[HSE06 on r²SCAN geometries] amorphous indium gallium oxide with an atomic In:Ga ratio of 3:1, In atom (bonded to 6 O at 2.13 to 2.35 Å), defect-free, quenched sample 8 (remark: such values missed their lab check, which had only other elements; a learned potential made the glass): quadrupole coupling C_Q of ¹¹⁵In = 151 MHz
[r²SCAN on HSE06 geometries] diamond (carbon), Li_C defect, charge +1, spin 1, about C3v symmetry, nucleus: C with 4 C at 1.54 to 1.57 Å, 4.45 Å from the atom with the most spin, mean of 3 alike (remark: may be spin-contaminated): net spin on the atom (in its Voronoi cell) = -0.025 electrons
[GGA-PBEsol] hydroxylated hexagonal La2O3(0001), with 10.0 OH per nm², band of the O-H stretch of OH bonded to three La (the lower in wavenumber of 2 such; one mode per cell) at the reacting site before the step O-H* + MoO2Cl2 → O-MoO2Cl* + HCl, 1.2 nm² cell (remark: not checked against measurements; one of several forms of this termination): infrared intensity (per cell, field normal to the surface) = 5.5 km/mol
[r²SCAN] Ti-substituted Pca2₁ HfO2, 6.25% of cation sites, clamped to the polar phase's (111) plane at -2% biaxial strain, in its own lowest orientation, one quasi-random Hf30Ti2O64 cell (remark: not checked against measurements): shortest edge of the pseudocubic cell = 4.984 Å, middle edge of the pseudocubic cell = 5.002 Å, longest edge of the pseudocubic cell = 5.192 Å
[r²SCAN ΔSCF] monoclinic gallium(III) oxide, (Zr_Ga–H_i) defect complex, charge 0, on the Ga site with 6 O at 1.94 to 2.07 Å, atom: Zr with 1 H at 2.03 Å and 6 O at 2.05 to 2.29 Å, part of the defect (remark: such values missed their lab check, which had only other elements): core-level Zr 3d binding-energy shift (relative to Zr on Ga's site at charge +1) = -0.84 eV, initial-state part of the Zr 3d shift (relative to Zr on Ga's site at charge +1) = -0.60 eV, final-state (screening) part of the Zr 3d shift (relative to Zr on Ga's site at charge +1) = -0.24 eV
[optB88-vdW//rev-vdW-DF2] the reaction cyclo[CH2CH2CH2CH2CH2]* → cyclo[CH2CH2CH2CH2CH]* + H* on Al-terminated NiAl(100) (remark: the same calculation in rev-vdW-DF2 missed its lab check): activation barrier from the adsorbed reactant = 0.86 eV, energy of the transition state relative to the gas-phase reactant = 0.39 eV
[r²SCAN] sinoite (disilicon dinitride oxide), O_N defect, net spin 1 μB at charge 0 and 0 μB at charge -1, in a metastable form at charge -1 (remark: one charge is never the lowest (negative U); such values missed their lab check): relaxation energy (charge 0, from the geometry of charge -1) = 1.42 eV, Huang Rhys factor (charge 0, from the geometry of charge -1) = 26, effective phonon energy (charge 0, along the 0/-1 configuration coordinate) = 48 meV, relaxation energy (charge -1, from the geometry of charge 0) = 1.44 eV, Huang Rhys factor (charge -1, from the geometry of charge 0) = 25, effective phonon energy (charge -1, along the 0/-1 configuration coordinate) = 51 meV
[r²SCAN on HSE06 geometries] monoclinic zirconium dioxide, (Ge_Zr–Ge_Zr) defect complex, charge +1, spin 1/2, about Ci symmetry, nucleus: Zr with 7 O at 2.05 to 2.30 Å, 4.52 Å from the atom with the most spin, mean of 2 alike: quadrupole coupling eQVzz/h of ⁹¹Zr = -26.7 MHz, net spin on the atom (in its Voronoi cell) = 0.000 electrons